Computed values

r2SCAN gives Eu2Pd6B [No. 225] a formation enthalpy of -0.7 eV per atom.

r2SCAN predicts that ReCo2Pd2 [No. 139] has a largest local moment of 1.89 μ_B, a magnetization of 0.00 T, a magnitude of the spin polarization at the Fermi level of 0.0 % and an energy of the lowest non-ferromagnetic order relative to the ferromagnetic state of -52 meV per magnetic atom.

r2SCAN gives ScWO4 [No. 2] a calculated band-gap energy of 1.1 eV.

PBE0 gives K2GeF6 [No. 225] a calculated Eg (direct) of 9.51 eV, a ρ_calc of 3.04 g cm⁻³ and an energy above the convex hull of competing phases of -57 meV atom⁻¹. Experimentally, it has a density of 3.01 g/cm³ (cubic).

HSE06 predicts that Cs2CuInCl6 [No. 44] has a calculated Eg (direct) of 2.01 eV.

r2SCAN+U gives LiV2O4 [Fd-3m] a ρ_calc of 4.09 g cm⁻³.

r2SCAN+rVV10 gives BaCaSb [No. 139] a formation enthalpy of -1.2 eV per atom.

PBE gives MgZrS2 [No. 194] a formation enthalpy of -1.5 eV per atom.

r2SCAN gives Fe23B3C3 [No. 160] a ρ_calc of 7.55 g cm⁻³, an energy above the convex hull of competing phases of 61 meV atom⁻¹, an E_coh per atom of 5.14 eV per atom and a DOS at the Fermi level of 0.64 per eV per atom.

the learned potential PET-MAD, at its own relaxed structure and not DFT's predicts that Li2LaSiO4F [No. 140] has a V0 (MLIP-relaxed structure) of 11.82 Å³ per atom, a ML-potential energy of formation for structures optimised with the same potential of -3.159 eV per atom and a MLIP energy above competing phases (MLIP-relaxed structures) of 66 meV atom⁻¹.

r2SCAN predicts that BaTbCuO2(BO3) [No. 100] (remark: 4f moments left out) has a largest local moment of 0.51 μ_B, a magnetization of 0.00 T and an energy of the lowest non-ferromagnetic order relative to the ferromagnetic state of -77 meV per magnetic atom.

PBE gives Sc2O3 [No. 15] a formation enthalpy of -3.4 eV per atom. In experiments on Sc2O3 (Ia-3), the formation enthalpy is -1906.7 kJ/mol (298 K).